When SiHCl3 adsorbed on amorphous SiO2 with 4.1 OH per nm² (1.45 nm² cell) is calculated with HSE06-D3(BJ)//r2SCAN+rVV10 (remark: not checked against measurements; one patch of a glass that a learned potential made; the slab has a lower form), the E_ads of the molecule (negative = bound) is -0.78 eV.
When Mo(CO)6 adsorbed on a full inhibitor layer of butylamine (bound by BuNH2 → C4H11N*; 1.7 per nm²) on amorphous Si3N4 with 4.3 NH2 and 4.3 NH per nm² (1.16 nm² cell) is calculated with r2SCAN+rVV10 (remark: not checked against measurements; one patch of a glass that a learned potential made; the slab has a lower form), the E_ads of the molecule (negative = bound) is -0.58 eV.